First-principles data

Within r²SCAN+D3(BJ), NbTeSe₄ (C2/c, No. 15) (remark: doubtful: the cell and its end members may not have kept one structure) is found to have a TeSe₂–NbSe₂ mixing energy (C2/m endmembers as reference) of 64.96 meV atom⁻¹.